Computed values

| Crystal | Space group | Functional | Atomic volume [Å³/atom] |
|---|---|---|---|
| orthorhombic Au₂GeSb | Pmmn | r2SCAN | 21.7 |
| InGe2SbTe5 | P3m1 | r2SCAN+rVV10 | 29.7 |
| orthorhombic NbRuSr₄O₈ | Cmmm | r2SCAN | 14.2 |
| Ca2LaSbO6 | R-3 | r2SCAN | 14.5 |
| PN2H | P2/c | r2SCAN | 9.3 |
| Ba5LaSi6 | Pnma | r2SCAN | 31.9 |
| monoclinic Mn₄MgO₈ | Pc | r2SCAN+U | 11.0 |
| CoPd2Al2 | Cmmm | r2SCAN | 13.6 |
| trigonal NdSrCsBr₆ | P-31c | r2SCAN+rVV10 | 42.4 |
| trigonal InNiRbBr₆ | P312 | r2SCAN+U+rVV10 | 33.3 |
| trigonal PuScLiCl₆ | P-31c | r2SCAN+rVV10 | 24.6 |
| orthorhombic ZnPd₅Mn₂ | Pbam | r2SCAN | 14.6 |
| orthorhombic Mn₆NbHf₅ | Immm | r2SCAN | 17.7 |
| orthorhombic Rh₂CuO₆ | Pmn2₁ | r2SCAN | 10.1 |
| orthorhombic AlGaMnO₄ | Cmcm | r2SCAN+U | 11.3 |
| IrNb4S8 | P63/mmc | r2SCAN | 17.8 |